Computed values

intermetallic Sr₂CuZn (R3m); HSE06+D3(BJ); mean atomic volume 31.2 Å^3/atom
Ti₂GeN (P6₃/mmc); WC; enthalpy of formation -1.48 eV per atom
Sc₄PSe₃ (Pm-3m), +1% biaxial strain in the (111) plane; HSE03; lowest zone-centre optic mode frequency (negative when imaginary) 78.46 cm⁻¹
copper tin silicide (Cu₈SnSi) (P4/m); hybrid DFT (HSE06) (remark: doubtful); N(E) within ~0.4 eV of E_F 0.191 states/eV per atom
YRu2P2 (I4/mmm); SG4; lowest zone-centre optic mode frequency (negative when imaginary) 117.1 cm⁻¹
Ge₄SSeTe₂ (R-3m), at 1.5 GPa; rev-vdW-DF2; calculated bandgap energy 0.18 eV
In₂GaP₂As (C2); DFT (PBEsol); CBM effective mass 0.04 m0
intermetallic TiTa₄ (R-3m); hybrid DFT (HSE06) (remark: without LO-TO splitting); maximum zone-center phonon frequency (no LO-TO splitting) 178 cm⁻¹
cadmium mercury bismuth arsenide (CdHgBi₂As₂) (Pm); rMS-RPBEl; calculated bandgap energy 0.00 eV
Lu₂IClBr₄ (P1); HSE06+D3(BJ); calculated lowest direct bandgap 4.483 eV; G_VRH 6.95 GPa; modulus of elasticity (Hill average) 17.92 GPa; Poisson's ratio ν_H in the Hill approximation 0.288
T2-MgAl2C2 (P-3m1); DFT (r2SCAN); G_VRH 101.8 GPa; modulus of elasticity (Hill average) 247.5 GPa; single-crystal elastic constant C11 360.9 GPa; single-crystal elastic constant C12 88.26 GPa; single-crystal elastic constant C13 47.54 GPa
Al₂STe₂ (Imm2); DFT (PBEsol); one-third of the trace of the high-frequency dielectric tensor 7.050; long-wavelength index of refraction (isotropic average) 2.655
titanium zinc silicide (TiZn₂Si) (P4/mmm), +2% biaxial strain in the (001) plane; hybrid DFT (HSE06); calculated bandgap energy 0.00 eV
MgAg₂SiS₄ (I-4); PET-OMat-S (machine-learned potential); lowest zone-centre optic mode frequency (negative when imaginary) 35.60 cm⁻¹; average lattice thermal conductivity at room temperature 0.744 W/mK; lattice thermal conductivity perpendicular to the c axis at room temperature 0.760 W/mK; lattice contribution to the c-axis thermal conductivity at room temperature 0.712 W/mK; lattice thermal conductivity (κ_xx + κ_yy + κ_zz)/3 at room temperature with one isotope per element 0.748 W/mK
Fe2CoGa (F-43m); OFR2; total magnetic moment per atom 1.34 μ_B/atom; vs observed: Fe2CoGa (L2_1, Fm-3m): saturation moment per atom = 1.27 μB
intermetallic LiNbIrTl (F-43m); HSEsol; calculated lowest direct bandgap 1.547 eV
intermetallic AuAg₂In (Pmmm); DFT-LDA; N(E) within ~0.2 eV of E_F 0.290 states/eV per atom; mean Fermi speed 12.00 10⁵ m/s
CdZn₃Se₃Te (Cm), +1.5% uniaxial strain along [001]; DFT (r2SCAN); lowest zone-centre optic mode frequency (negative when imaginary) 32.23 cm⁻¹
cadmium beryllium telluride (CdBe₄Te₅) (I-4m2); AM05 (remark: doubtful: it includes the strain energy of another functional's geometry); enthalpy of formation -0.30 eV per atom
half-Heusler DyPtSb; PBEsol+U+SOC; largest atomic spin magnetic moment 4.891 μB; largest single-atom μ_orb (magnitude) 2.252 μB
Mg2CdHgS2Se2 (Pmm2), +3% biaxial strain in the (010) plane, other dimensions held; DFT (PBEsol) (remark: doubtful); static ε_r 11.5
intermetallic Y₅Zn (P4/mmm); hybrid DFT (HSE06); N(E) within ~0.4 eV of E_F 1.117 states/eV per atom
Ag2InGaSe4 (I-42m); r2SCANh; mean atomic volume 26.3 Å^3/atom
AuAsO₄ (C2/c); r2SCAN+D3(BJ)-ATM; one-third of the trace of the high-frequency dielectric tensor 4.048; long-wavelength index of refraction (isotropic average) 2.012
sodium zirconium bismuth telluride (NaZr₂BiTe₂) (R-3m); AM05+SOC; N(E) within ~0.2 eV of E_F 0.425 states/eV per atom
intermetallic CoCu₂In₂ (P3m1); DFT (PBEsol); N(E) within ~0.2 eV of E_F 0.740 states/eV per atom; spin polarisation of the electronic states near the Fermi level -24.00 %
manganese rhodium boride (Mn₂RhB₂) (Cmmm), +3% shear strain between [010] and [001]; DFT (PBEsol); N(E) within ~0.2 eV of E_F 0.781 states/eV per atom; spin polarisation of the electronic states near the Fermi level 22.76 %; largest atomic spin magnetic moment 1.714 μB; E_strain 4.164 meV per atom; shear stress 4.788 GPa
Rb₂VCl₃F (Immm), +0.8% uniaxial strain along [001]; DFT (PBEsol) (remark: not the ground state); lowest zone-centre optic mode frequency (negative when imaginary) 45.93 cm⁻¹
CH₂As₄ (Pm); rev-vdW-DF2; enthalpy of formation 0.37 eV per atom
SnGe₅Si₂ (Cmm2); TPSS; mean atomic volume 24.2 Å^3/atom
barium strontium sulfide (BaSr₂S₃) (Immm); hybrid DFT (HSE06); mean atomic volume 30.9 Å^3/atom
ruthenium hafnium germanide (Ru₂HfGe₂) (I4/mmm); WC; N(E) within ~0.2 eV of E_F 0.362 states/eV per atom